{"formula": "orthorhombic MgNiIn", "sg": "Pnma", "case": "(1 0 0) slab, 17.0 Å thick layer", "xc": "r2SCAN+rVV10", "surface formation energy [J/m^2]": 1.35}
{"formula": "tetragonal CaMgAu₂", "sg": "P4/mmm", "case": "(1 1 0) slab, 7.2 Å thick layer", "xc": "GGA-PBEsol", "surface formation energy [J/m^2]": 0.79}
{"formula": "rhombohedral Mg₄Pd₃Au", "sg": "R3̄m", "case": "(112̄0) slab, 4.5 Å thick layer", "xc": "PET-OMAD-S (machine-learned potential)", "surface formation energy [J/m^2]": 1.05}
{"formula": "Pd2PtGe2", "sg": "Cmc21", "case": "(100) surface, 5.7 Å film", "xc": "PET-MAD-S 1.6 (machine-learned potential)", "surface formation energy [J/m^2]": 1.27}
{"formula": "trigonal HfTaNb", "sg": "P3m1", "case": "(112̄0) slab, 4.7 Å thick layer", "xc": "HSE", "remark": "doubtful: it includes the strain energy of another functional's geometry", "surface formation energy [J/m^2]": 2.14}
{"formula": "tetragonal Sc₂RuBi", "sg": "P4/mmm", "case": "(1 1 0) slab, 4.6 Å thick layer", "xc": "HSE", "remark": "doubtful: it includes the strain energy of another functional's geometry", "surface formation energy [J/m^2]": 1.26}
{"formula": "hexagonal ZrAuIn", "sg": "P6₃mc", "case": "(112̄0) slab, 4.6 Å thick layer", "xc": "HSE", "remark": "doubtful: it includes the strain energy of another functional's geometry", "surface formation energy [J/m^2]": 1.32}
{"formula": "trigonal ordered LiBa₀.₅Sr₀.₅Sb", "sg": "P3̄m1", "case": "(112̄0) slab, 9.7 Å thick layer", "xc": "HSE", "surface formation energy [J/m^2]": 0.60}
{"formula": "rhombohedral ordered In₀.₆Al₀.₄P₀.₂Sb₀.₈", "sg": "R3m", "case": "(112̄0) slab, 6.6 Å thick layer", "xc": "r²SCAN", "surface formation energy [J/m^2]": 0.54}
{"formula": "monoclinic ordered In₀.₂₅Al₀.₇₅P₀.₇₅As₀.₂₅", "sg": "Cm", "case": "(0 1 0) slab, 7.9 Å thick layer", "xc": "r2SCAN+D3(BJ)-ATM", "surface formation energy [J/m^2]": 1.00}
{"formula": "monoclinic CsAuSe₃", "sg": "C2/c", "case": "(0 0 1) slab, 10.6 Å thick layer", "xc": "HISS", "remark": "doubtful: it includes the strain energy of another functional's geometry", "surface formation energy [J/m^2]": 0.08}
{"formula": "orthorhombic MgCd₂S₂Se", "sg": "Imm2", "case": "(1 0 0) slab, 8.3 Å thick layer", "xc": "r²SCAN", "surface formation energy [J/m^2]": 0.48}
{"formula": "rhombohedral Sc₃Rh₄Cu", "sg": "R3̄m", "case": "(101̄0) slab, 5.1 Å thick layer", "xc": "rev-vdW-DF2", "remark": "doubtful: it includes the strain energy of another functional's geometry", "surface formation energy [J/m^2]": 2.07}
{"formula": "orthorhombic HfCoAl₂", "sg": "Cmcm", "case": "(0 0 1) slab, 13.2 Å thick layer", "xc": "MACE-MPA-0 (machine-learned potential)", "surface formation energy [J/m^2]": 2.09}
{"formula": "tetragonal ordered In₀.₅Ga₀.₅As₀.₅Sb₀.₅", "sg": "P4mm", "case": "(1 1 0) slab, 16.1 Å thick layer", "xc": "r2SCAN+SOC", "surface formation energy [J/m^2]": 0.20}
{"formula": "monoclinic ordered MoP₁.₅As₀.₅", "sg": "Cm", "case": "(0 1 0) slab, 4.7 Å thick layer", "xc": "HSE", "remark": "doubtful: it includes the strain energy of another functional's geometry", "surface formation energy [J/m^2]": 2.30}
{"formula": "orthorhombic Pd₃Te₂", "sg": "Ibam", "case": "(0 1 0) slab, 5.5 Å thick layer", "xc": "HSE12", "remark": "doubtful: it includes the strain energy of another functional's geometry", "surface formation energy [J/m^2]": 0.46}
{"formula": "tetragonal Rh₄PdAl₅", "sg": "P4/mmm", "case": "(1 1 0) slab, 6.3 Å thick layer", "xc": "SG4", "remark": "doubtful: it includes the strain energy of another functional's geometry", "surface formation energy [J/m^2]": 2.10}
{"formula": "K2HgGeSe4", "sg": "I-42m", "case": "(100) surface, 4.0 Å film", "xc": "HISS", "remark": "doubtful: it includes the strain energy of another functional's geometry", "surface formation energy [J/m^2]": 0.22}
{"formula": "rhombohedral LiVSe₂", "sg": "R3m", "case": "(112̄0) slab, 6.7 Å thick layer", "xc": "r²SCAN", "surface formation energy [J/m^2]": 0.77}
{"formula": "monoclinic FeCr₂Se₄", "sg": "C2/m", "case": "(1 1 0) slab, 17.0 Å thick layer", "xc": "r²SCAN", "remark": "doubtful: it includes the strain energy of another functional's geometry", "surface formation energy [J/m^2]": 0.63}
{"formula": "orthorhombic PdAg₃", "sg": "Pmmn", "case": "(1 0 0) slab, 9.3 Å thick layer", "xc": "EAM (force field)", "surface formation energy [J/m^2]": 1.03}
{"formula": "fcc RuH", "case": "(1 1 0) slab, 7.0 Å thick layer", "xc": "GGA-PBEsol", "surface formation energy [J/m^2]": 2.68}
{"formula": "rhombohedral SrAgIn₂", "sg": "R3̄m", "case": "(112̄0) slab, 4.7 Å thick layer", "xc": "GGA-PBEsol", "surface formation energy [J/m^2]": 0.73}